DFT results

| formula | symmetry | system | theory | result |
|---|---|---|---|---|
| In4N2PAs | Cm | - | MS-B86bl | DOS within ~0.2 eV of E_F 0.143 states/eV per atom |
| InPtTi6 | Pm-3 | at a pressure of 6 GPa | optB88-vdW | atomic volume 16.1 Å^3/atom |
| Pt5Ag | Cmmm | - | WC | E_f 0.03 eV per atom |
| As3Ga4InP2 | Imm2 | -1% strain applied along the [010] axis | DFT-PBEsol | atomic volume 22.4 Å^3/atom |